Calculated properties

Within PBEsol ΔSCF on r2SCAN+rVV10 geometries, an O atom (in a molecule with no bond to the surface; bonded to H and C; donating an H bond to O) of intact adsorbed CF3COOH on (101)-oriented α-cristobalite SiO₂ with surface concentrations of 2.4 × 10¹⁴ OSi(CH3)3/cm² and 2.4 × 10¹⁴ OH/cm² (coverage 0.61 per nm²) (remark: its lab check passed, but had no case like this; one of several forms of this termination; at best metastable, as a reacted form is lower) is found to have a binding energy Eb of the oxygen 1s level with respect to the vacuum level of the surface without adsorbates (calibrated to one measured line) of 539.19 eV and an O 1s relative binding energy (substrate line set to zero) of 1.97 eV.